rev-vdW-DF2//r²SCAN+rVV10 gives the reaction [C4H9S]* + Hf(NMe2)4 → NMe2* + [C4H9S]Hf(NMe2)3 (Hf(NMe2)4 = tetrakis(dimethylamido)hafnium) at a full inhibitor layer of butanethiol (bound by BuSH → C4H9S* + ½ H2; 6.5 per nm²) on clean NiAl(110) (lateral cell area: 0.92 nm²) (remark: not checked against measurements; a higher saddle may lie on the way; a surface atom is drawn up, over an unknown barrier; an inhibitor lifts off the surface, over an unknown barrier; from a constrained structure, not a true saddle; includes a rearrangement of the surface; the products lie above the transition state; the top may be a constrained point on the way into the layer) a transition-state energy relative to the separated reactants of 1.48 eV.

optB88-vdW//r²SCAN+rVV10 predicts that the reaction C4H7O2* → C3H7* + CO2 at a full inhibitor layer of butanoic acid (bound by nPrCOOH → C4H7O2* + ½ H2; 6.1 per nm²) on clean (111) facet of Cu (lateral cell area: 1.48 nm²) (remark: r2SCAN+rVV10 missed its lab check on layers' densities and losses) has an activation barrier of 2.82 eV and a ΔEr (gaseous product desorbed) of 2.08 eV.

ωB97M-V//r²SCAN+rVV10 predicts that tetrakis(ethylmethylamido)hafnium adsorbed on amorphous Al₂O₃ bearing 7.2 fluorine atoms per square nanometer (lateral cell area: 2.22 nm²) (remark: not checked against measurements; includes a rearrangement of the surface; one patch of a glass that a learned potential made; the slab has a lower form) has an E_ads of the molecule (negative = bound) of -3.37 eV.

transition-state theory on rev-vdW-DF2//r²SCAN+rVV10 gives the reaction Si-H* + MoCl5 → Si-Cl* + MoHCl4 on (2×1)-reconstructed Si(100) with each dimer capped by one NH₂ and one H (NH₂ groups all on the same side of the row) (1.18 nm² slab cell, gas phase at 10 Pa) (remark: this method missed its lab check on sticking probabilities; includes a rearrangement of the surface; the adsorbed molecule has a nearly broken bond; with estimated vibrations) a log10 of the rate constant from the adsorbed state in s⁻¹ at 250 °C of 1.8.

transition-state theory on optB88-vdW//r²SCAN+rVV10 predicts that the reaction AlCl3 → AlCl2* + Cl* at a full inhibitor layer of (dimethylamino)trimethylsilane (bound by SiMe3(NMe2) → SiC5H14N* + ½ H2; 2.0 per nm²) on clean (110) facet of Mo (1.54 nm² slab cell, gas phase at 10 Pa) (remark: not checked against measurements; a higher saddle may lie on the way; other bonds change too; the inhibitors move aside, over an unknown barrier; with estimated vibrations) has a decadic logarithm of the reverse reaction rate constant, k in s⁻¹, at 250 °C of 7.3.

optB88-vdW//r²SCAN+rVV10 predicts that the reaction Mo(cht)(CO)3 → Mo(cht)(CO)2* + CO* (and then CO leaves to the gas; Mo(cht)(CO)3 = tricarbonyl(cycloheptatriene)molybdenum) at a full inhibitor layer of bis(dimethylamino)dimethylsilane (bound by SiMe2(NMe2)2 → SiC4H12N* + C2H6N*; 1.1 per nm²), less one molecule per cell, on bare TiN(100) (1.78 nm² cell) (remark: not checked against measurements; a spectator ligand has slipped on or left its metal) has a transition-state energy relative to the separated reactants of -1.46 eV, an activation energy Ea referenced to the adsorbed state of 0.47 eV and a transition-state destabilization by the inhibitor (positive if raised), inhibited minus uninhibited surface at their respective best sites of -0.61 eV.

transition-state theory on rev-vdW-DF2//r²SCAN+rVV10 gives bis(acetylacetonato)dioxomolybdenum adsorbed on clean distorted cubic-phase TaN(100) (lateral cell area: 1.54 nm²) (remark: not checked against measurements; a structure isn't fully relaxed; crowded by its periodic images; its electronic state is in doubt; the adsorbed molecule has a nearly broken bond; the ideal slab's distortion is peculiar to this cell) an Arrhenius activation energy for molecular desorption (250 °C) of 7.10 eV, a log10 of the molecular desorption rate constant in s⁻¹ at 150 °C of -60.9, a log10 of the molecular desorption rate constant in s⁻¹ at 250 °C of -44.7, a log10 of the molecular desorption rate constant in s⁻¹ at 350 °C of -33.8 and a log10 of the molecular desorption rate constant in s⁻¹ at 450 °C of -25.9.

r²SCAN+rVV10 gives the reaction C8H11O2Si* + H2O → C8H12O3Si + H* at a full inhibitor layer of trimethoxy(phenyl)silane (bound by SiPh(OMe)3 + H* → SiC8H11O2* + CH4O; 2.1 per nm²) on amorphous SiO₂ surface bearing 4.1 OH groups per nm² (lateral cell area: 1.45 nm²) (remark: one patch of a glass that a learned potential made; the slab has a lower form) a length of the H-O bond created by the reaction, measured in the product of 0.97 Å.

transition-state theory on optB88-vdW//r²SCAN+rVV10 predicts that the reaction [C3H5O]* + HfCl4 → Cl* + [C3H5O]HfCl3* at a full inhibitor layer of acetone (bound by acetone → C3H5O* + ½ H2; 4.4 per nm²) on clean (0001) facet of Ru (1.57 nm² slab cell, gas phase at 10 Pa) (remark: not checked against measurements; from a constrained structure, not a true saddle; the product can fall back, so it assumes a further step that takes 1 s; the top may be a constrained point on the way into the layer; with estimated vibrations) has a log10 of the site-normalized net reaction rate in s⁻¹ at 150 °C, with competing channels neglected of -1.0, a log10 of the site-normalized net reaction rate in s⁻¹ at 250 °C, with competing channels neglected of -3.3 and a log10 of the site-normalized net reaction rate in s⁻¹ at 350 °C, with competing channels neglected of -4.9.

transition-state theory on ωB97M-V//r²SCAN+rVV10 predicts that the reaction O-[C3H9Si]* + Ru(EtCp)2 → O-Ru(EtCp)* + [C3H9Si]EtCp (Ru(EtCp)2 = bis(ethylcyclopentadienyl)ruthenium) at a full inhibitor layer of (dimethylamino)trimethylsilane (bound by SiMe3(NMe2) + H* → SiC3H9* + C2H7N; 3.1 per nm²) on OH-terminated monoclinic HfO₂(-111) (2.3 terminal and 2.3 bridging OH nm⁻²) (1.31 nm² slab cell, gas phase at 10 Pa) (remark: not checked against measurements; from a constrained structure, not a true saddle; with estimated vibrations) has a lg of the reactive collision probability at the surface at 250 °C of -57.3.

rev-vdW-DF2//r²SCAN+rVV10 gives the reaction SiH3(NiPr2) → SiH2(NiPr2)* + H* (SiH3(NiPr2) = (diisopropylamino)silane) at a full inhibitor layer of aniline (bound by aniline → C6H6N* + ½ H2; 2.7 per nm²) on clean (110) facet of W (lateral cell area: 1.48 nm²) (remark: not checked against measurements) a reaction energy to the adsorbed products, relative to the separated reactants of -1.45 eV.

transition-state theory on ωB97M-V//r²SCAN+rVV10 gives H2 adsorbed on β-Si3N4(0001) with 6.0 OH and 6.0 NH per nm², carrying the product of O-H* + Mo(MeCp)(CO)2(NO) → O-Mo(CO)2(NO)* + MeCpH (1.50 nm² cell) (remark: not checked against measurements; the precursor's own reaction is doubtful; the slab has a lower form) a log10 of the molecular desorption rate constant in s⁻¹ at 150 °C of 12.7.